Zn2SeO5 in #15
functional: DFT-HSE06
calculated bandgap energy: 2.64 eV

ordered Mg0.125Zn1.875GaO2N in #1
functional: B3LYP
calculated bandgap energy: 2.94 eV

HfMnNi6 in #194
functional: DFT-r2SCAN
calculated bandgap energy: 0.00 eV

Ag8Cu8Zn8Sn7WSe32 in #82
functional: DFT-HSE06
calculated bandgap energy: 0.61 eV

Cu2HfSe3 in C2/m
functional: r2SCAN+rVV10
calculated bandgap energy: 0.67 eV

KSrBiHfO6 in #216
functional: an optimally tuned hybrid with spin-orbit coupling
calculated bandgap energy: 3.87 eV

Sb2TeSe2 in #166
functional: G0W0 with spin-orbit coupling
calculated bandgap energy: 0.40 eV

Bi2Si2O7 in #12
functional: DFT-HSE06
calculated bandgap energy: 3.47 eV

C4O2N10 in #19
functional: DFT-HSE06
calculated bandgap energy: 3.26 eV

BaNb4O11 in #182
functional: DD-r2SCANH with spin-orbit coupling
calculated bandgap energy: 4.49 eV

Pb3As2 in #166
functional: HSE06 with spin-orbit coupling
calculated bandgap energy: 0.00 eV

GdInO3 in Ibca
functional: DFT-HSE06
calculated bandgap energy: 3.47 eV

MgGeTeO6 in #146
functional: DFT-HSE06
calculated bandgap energy: 4.89 eV

Cu2HgSiSeS3 in #8
functional: DFT-HSE06
calculated bandgap energy: 1.46 eV

RbAg3Te2 in #12
functional: DFT-HSE06
calculated bandgap energy: 0.95 eV

TiGeO4 in #65
functional: DD-r2SCANH with spin-orbit coupling
calculated bandgap energy: 3.40 eV